Calculated properties

AlIr<sub>3</sub>V<sub>2</sub> (110) (space group #123), 3.9 Å slab by DFT-PBEsol -> DOS near E<sub>F</sub> (about ±0.2 eV) 1.076 states/eV per atom
AlZrSc (100) (space group #107), 11.0 Å slab by DFT-PBEsol -> DOS near E<sub>F</sub> (about ±0.2 eV) 1.047 states/eV per atom
Zn<sub>2</sub>AgY<sub>3</sub> (space group #123) by r2SCAN+D3(BJ)-ATM -> DOS near E<sub>F</sub> (about ±0.2 eV) 0.775 states/eV per atom
Mo<sub>5</sub>V<sub>6</sub>Ti (010) (space group #65), 12.9 Å slab by HSEsol -> DOS near E<sub>F</sub> (about ±0.2 eV) 0.826 states/eV per atom
Ru2CoAl3 (space group P-3m1), (11-20) surface, 10.4 Å film by DFT-r2SCAN (remark: doubtful) -> DOS near E<sub>F</sub> (about ±0.2 eV) 0.469 states/eV per atom, spin polarization around the Fermi energy -7.67 %, largest local spin magnetic moment μ<sub>spin</sub> 1.655 μ_B
Co<sub>4</sub>MoNb (10-10) (space group #164), 12.1 Å slab by HSEsol -> DOS near E<sub>F</sub> (about ±0.2 eV) 0.405 states/eV per atom, spin polarization around the Fermi energy 7.13 %, largest local spin magnetic moment μ<sub>spin</sub> 2.121 μ_B
Cr (space group Im-3m), (311) surface, 8.9 Å film by r2SCAN+rVV10 -> DOS near E<sub>F</sub> (about ±0.2 eV) 0.749 states/eV per atom
AuRhFe<sub>2</sub>, (100) film, approximately 8 Å in thickness, {110}-oriented in the parent tetragonal frame, silver in place of the outermost gold by TM -> DOS near E<sub>F</sub> (about ±0.2 eV) 0.850 states/eV per atom, spin polarization around the Fermi energy -53.32 %, largest local spin magnetic moment μ<sub>spin</sub> 3.090 μ_B
GaCu<sub>2</sub>Ti (space group #225) by WC -> DOS near E<sub>F</sub> (about ±0.2 eV) 0.414 states/eV per atom, avg. Fermi velocity v<sub>F</sub> 5.056 10⁵ m/s
Al<sub>8</sub>Cu<sub>3</sub>Ag<sub>2</sub> (110) (space group #65), 20.5 Å slab by HSEsol -> DOS near E<sub>F</sub> (about ±0.2 eV) 0.229 states/eV per atom
Ta3In (space group P4/mmm), (110) surface, 9.6 Å film by BLYP -> DOS near E<sub>F</sub> (about ±0.2 eV) 0.866 states/eV per atom
MnNb<sub>8</sub> (100) (space group #139), 9.7 Å slab by DFT-PBEsol -> DOS near E<sub>F</sub> (about ±0.2 eV) 1.109 states/eV per atom
MgZrSn (space group P4/nmm), (001) surface, 7.8 Å film by DFT (LDA) -> DOS near E<sub>F</sub> (about ±0.2 eV) 0.968 states/eV per atom
CuPd<sub>5</sub>Mg<sub>4</sub> (101) (space group #123), 12.3 Å slab by DFT-r2SCAN -> DOS near E<sub>F</sub> (about ±0.2 eV) 0.303 states/eV per atom
TaTi (100) (space group #65), 9.3 Å slab by DFT-HSE06 -> DOS near E<sub>F</sub> (about ±0.2 eV) 1.183 states/eV per atom
RhTiAs (space group #189) by DFT-PBEsol -> DOS near E<sub>F</sub> (about ±0.2 eV) 0.608 states/eV per atom, Voigt–Reuss–Hill shear modulus 80.15 GPa, aggregate Young's modulus Y (VRH) 211.9 GPa, elastic stiffness constant C<sub>11</sub> 310.9 GPa, elastic stiffness constant C<sub>12</sub> 153.3 GPa, elastic stiffness constant C<sub>13</sub> 146.2 GPa
Ni<sub>2</sub>Pt<sub>5</sub>Co<sub>2</sub>Fe (space group #10) by DFT-PBEsol -> DOS near E<sub>F</sub> (about ±0.2 eV) 1.076 states/eV per atom, spin polarization around the Fermi energy -54.82 %, Voigt–Reuss–Hill shear modulus 113.7 GPa, aggregate Young's modulus Y (VRH) 295.9 GPa, largest local spin magnetic moment μ<sub>spin</sub> 2.979 μ_B, Poisson's ratio (Hill) 0.301
Nb5Ga3 (space group I4/mcm), (101) surface, 6.8 Å film by BEEF-vdW -> DOS near E<sub>F</sub> (about ±0.2 eV) 0.921 states/eV per atom
GaNbZr (100) (space group #139), 9.6 Å slab by DFT-r2SCAN -> DOS near E<sub>F</sub> (about ±0.2 eV) 0.985 states/eV per atom
AuPt<sub>2</sub>La<sub>2</sub> (space group #127) by r2SCAN+D3(BJ)-ATM (remark: doubtful) -> DOS near E<sub>F</sub> (about ±0.2 eV) 0.510 states/eV per atom
Ni<sub>2</sub>CoMoSi<sub>5</sub> (100) (space group #44), 3.8 Å slab by DFT (LDA) -> DOS near E<sub>F</sub> (about ±0.2 eV) 0.775 states/eV per atom
PtTe5, (100) film, about 10 Å thick by DFT-r2SCAN -> DOS near E<sub>F</sub> (about ±0.2 eV) 0.582 states/eV per atom
SnAg<sub>5</sub>Se<sub>6</sub> (010) (space group #12), 5.8 Å slab by DFT-r2SCAN -> DOS near E<sub>F</sub> (about ±0.2 eV) 0.540 states/eV per atom
InTi<sub>4</sub>C<sub>2</sub>P (11-20) (space group #187), 7.8 Å slab by r2SCAN+SOC -> DOS near E<sub>F</sub> (about ±0.2 eV) 0.519 states/eV per atom